First-principles data

crystal; system; functional; remark; Bader partial charge of bismuth [e]; V_B(Bi) [Å3]; local moment on the Bi atom [Bohr magnetons]; distance from Bi to its nearest neighbor [Å]
Bi at an Ti site in a-TiN; arithmetic mean over sites; DFT (r2SCAN); a learned potential made the glass; 0.51; 22.4; 0; 2.29